molybdenum in Im$\bar{3}$m, No. 229, defect pair of titanium and off-center fluorine, each replacing one molybdenum atom,, separated by 2.07 Å, their lattice sites by 2.73 Å, 1 host atom adjacent to both, 3 Mo around F, 108-site supercell; r2SCAN; minimum F-Mo distance 2.19 angstrom; offset Δr(F) from the lattice site 1.09 angstrom
molybdenum monocarbide in P$\bar{6}$m2, No. 187, interstitial F diffusion, via kick-out of C by F, at the rate-limiting saddle point for 3D diffusion, F coordinated by 4 Mo and 3 C, host C off-lattice; r2SCAN; minimum F-Mo distance 1.92 angstrom; minimum F-C distance 2.13 angstrom; F–vacancy distance (vacancy on the nearest ideal C site) 1.34 angstrom; jump length of F 2.07 angstrom